6-cation-layer unsupported (101) slab of anatase TiO2 (space group I41/amd), 2×1 cell, bare, doped with 2 Ga for Ti and 1 O vacancy per 39 Å² cell, dopants in the second cation layer
functional: r2SCAN on r2SCAN+rVV10 geometries
remark: not checked against measurements
solution energy (taking up β-Ga2O3 and giving off rutile TiO2): 0.920 eV per Ga
change on doping in the vacuum-level step (face near the dopants minus far face): -0.08 eV